Computed values

Pd8Bi2P (Immm)
functional: r2SCAN
principal component of the electric field gradient at the bismuth site: -25.0 ×10²¹ V/m²
EFG asymmetry parameter η at the Bi site: 0.59
Bi NQCC (absolute value): 255 MHz
highest zero-field quadrupole resonance frequency of the Bi nuclei: 41.2 MHz
principal component of the electric field gradient at the phosphorus site: 5.84 ×10²¹ V/m²
EFG asymmetry parameter η at the P site: 0.26

Ba₂CaV₂O₁₈P₄ (Pc)
functional: r2SCAN
principal component of the electric field gradient at the calcium site: -2.32 ×10²¹ V/m²
EFG asymmetry parameter η at the Ca site: 0.94
Ca NQCC (absolute value): 2.29 MHz
highest zero-field quadrupole resonance frequency of the Ca nuclei: 0.444 MHz